Computed values

Na2InAlSn4 (Cc, no. 9) (temperature: 900, bands: hse06, carriers: electrons, doping: 19) was studied in phonons at Γ and the response to a field (r2SCAN+rVV10), where its zero-frequency dielectric constant ε(0) given to AMSET equals 25.9 and its effective polar optical phonon energy ħω_po equals 10 meV.
CuBe2BS4 (I-42m, no. 121) was studied in HSE06, where its theoretical E_g^dir equals 3.51 eV, its density ρ equals 3.22 g/cm^3 and its energy above the lowest-energy combination of other phases equals 0 meV/atom.
The (112) surface of ZnCoS2 (P-4m2) was studied in PBEsol, where its surface energy per unit area equals 0.71 J/m².
K2ZrSi3O9·H2O (P212121) was studied in r²SCAN, where its magnetic moment per atom equals 0.00 μ_B/atom.
Within r²SCAN, LiLuO2 (P3m1, no. 156) is found to have a V/N of 12.4 Å3/atom.
Within r2SCAN+U+rVV10, KCoO2 (Pbca, no. 61) (temperature: 300) (remark: without scattering by spins) is found to have an orientation-averaged κ_ph at 300 K with all elements monoisotopic (Boltzmann transport, r2SCAN with a Hubbard U correction) of 1.54 W/m·K.
Within r²SCAN, In3GeO6 (Ia-3) is found to have a spectral width of the transparent region above the lowest plasmon frequency of 2.95 eV, a photon-energy span of the hyperbolic band of 0.00 eV, a C* (CIE L*C*h) of 20, a L* value of 16, a CIE a* of 8 and a b* of -19.
SrZrSe3 (Pnma) was studied in HSE06 with independent particles, where its electronic contribution to the relative permittivity from HSE06 bands at the independent-particle level equals 7.85 and its absorption coefficient α at λ = 248 nm from the HSE06 band structure equals 61.41 per μm.
Within r²SCAN, strontium metaborate (Pbcn, no. 60) is found to have a high-frequency relative permittivity of 2.67.
The (101) surface of Hg2As3P (P21, no. 4) was studied in r²SCAN, where its surface energy per unit area equals 0.22 J/m².
chalcopyrite TlAgS2 (temperature: 300, mass of: Tl, mass: 55.9) was studied in Boltzmann equation in the hybrid HSE06, with Tl's mass set to 55.9, where its off-diagonal share of the phonon thermal conductivity at 300 K in an HSE06 BTE calculation with the mass of one atomic species changed equals 8.00 %, its four-phonon scattering fraction for heat-carrying phonons at 300 K (BTE, HSE06, one element's mass changed) equals 36.0 %, its phonon mean free path at 50% cumulative lattice thermal conductivity at 300 K (BTE, HSE06, one element's mass changed) equals 47.8 nm, its HSE06 phonon BTE thermal conductivity in the a direction at 300 K with a modified mass for one atomic species equals 1.37 W/m·K, its κ_L along b at 300 K (BTE, HSE06, one element's mass modified) equals 1.37 W/m·K and its HSE06 phonon thermal conductivity in the c direction at 300 K from the Boltzmann transport equation with the mass of one atomic species changed equals 1.62 W/m·K.
dihafnium selenide (P63/mmc, no. 194) was studied in r²SCAN, where its magnetic moment per atom equals 0.00 μ_B/atom.